First-principles data

Cu2GaBTe4 (I-4) was studied in DFT-PBEsol, where its calculated smallest direct gap equals 0.938 eV.
W2N (R-3m) (at 8 GPa) was studied in DFT-HSE06, where its density of states within about 0.2 eV of the Fermi level equals 0.420 states/eV per atom and its mean Fermi velocity equals 4.864 10⁵ m/s.
Y2Co2Te (P-6m2) was studied in DFT-PBEsol, where its net moment equals 0.12 μB/atom.
CaAuF$_{5}$ (P-1, no. 2) was studied in DFT-PBEsol, where its volume equals 17.5 Å³/atom.
Within DFT-HSE06, orthorhombic NiGe (Pnma, no. 62) (+2% strain applied along the [001] axis) is found to have a calculated band gap of 0.00 eV.
ordered W$_{0.75}$Mo$_{0.25}$S$_{1.25}$Se$_{0.75}$ (P3m1, no. 156) (uniaxial strain ∥ [11-20]: +1.6%, transverse dimensions constant) was studied in r2SCAN+D3(BJ), where its energy relative to the unstrained cell equals 3.342 meV/atom and its uniaxial stress, positive in tension equals 3.478 GPa.
Within WC, V2AlC (R3m) is found to have a density of states within about 0.2 eV of the Fermi level of 0.535 states/eV per atom and a mean Fermi velocity of 3.225 10⁵ m/s.
Pb2Mn2S3Te (Pm) was studied in DFT (LDA) (remark: not the ground state), where its net moment equals 1.25 μB/atom.
ordered Ta$_{0.5}$Nb$_{0.5}$Ru$_{2}$Co (I4/mmm, no. 139) was studied in SevenNet-0 (machine-learned potential), where its lowest optical phonon at the zone centre (negative if imaginary) equals 27.40 cm⁻¹.
YBiO$_{2}$S (P3m1, no. 156) was studied in DFT-PBEsol, where its lowest optical phonon at the zone centre (negative if imaginary) equals 95.48 cm⁻¹, its mean electronic relative permittivity equals 7.422, its long-wavelength refractive index (mean over directions) equals 2.724 and its birefringence (extraordinary less ordinary index) equals 0.000.
CdGa$_{2}$SiO$_{6}$ (R3, no. 146) was studied in MACE-MPA-0 (machine-learned potential), where its elastic constant C44 equals 47.44 GPa, its highest zone-centre vibration of the computed cell equals 720.5 cm⁻¹, its Poisson's ratio (Hill average) equals 0.335, its longitudinal speed of sound in a polycrystal equals 6.628 km/s, its transverse speed of sound in a polycrystal equals 3.302 km/s and its elastic Debye temperature equals 507.1 K.
Within rVV10, Mo2SSeTe2 (R3m) (-1.2% biaxial strain in the (0001) plane) (remark: without LO-TO splitting) is found to have a top optical phonon of 390 cm-1.
Within MACE-MPA-0 (machine-learned potential), SnPtO$_{4}$ (Cmmm, no. 65) is found to have a bulk modulus of 174 GPa.
Within DFT-r2SCAN, Ag2AlBS4 (I-4) (+0.75% biaxial strain in the (001) plane) is found to have a lattice constant a of 5.632 Å, a lattice constant c of 9.443 Å, a density of 4.233 g/cm³, a mean distance to the nearest neighbour of 2.141 Å, a shortest distance from Al to its first shell of neighbours of 2.266 Å and a longest distance from Al to its first shell of neighbours of 2.266 Å.
V$_{5}$Au (Cmmm, no. 65) was studied in DFT-r2SCAN, where its volume equals 13.8 Å³/atom.
Within AM05, wurtzite BeS (P63mc) is found to have a volume of 14.3 Å³/atom.